B3LYP-D4/C-PCM predicts that the first intermediate in the aqueous cleavage of the B-O bond of BF2-OSi(OH)3 (a cluster model of borosilicate glass) by HO2⁻ (keeping its O-O bond) (3 further explicit waters, etchant at 1 mol/L, associative path; at this point: adduct) has a length of the B–O bond to the leaving group of 1.438 Å.
B3LYP-D4/C-PCM predicts that the first intermediate in the aqueous cleavage of the B-O bond of BF2-OSi(OH)3 (a cluster model of borosilicate glass) by HF with HCl (3 further explicit waters, etchant at 1 mol/L, its parts already together, associative path; at this point: adduct) has a length of the B–O bond to the leaving group of 1.468 Å.
B3LYP-D4/C-PCM predicts that the first transition state in the aqueous cleavage of the B-O bond of B(OH)2-OSi(OH)3 (a cluster model of borosilicate glass) by HF (no further explicit waters, etchant at 1 mol/L, associative path; at this point: B-F forms and H transfer) has a length of the B–O bond to the leaving group of 1.453 Å, a modulus of the imaginary frequency ωi of 321 cm^-1, an internuclear distance of the nascent B–F bond of 1.675 Å and an angle θ between the incipient bond and the bond to the leaving group (LG) of 102 deg.